{"compound": "magnesium telluride", "space_group": "F-43m, cubic", "method": "r2SCAN+rVV10", "net magnetic moment [μB per atom]": 0.00}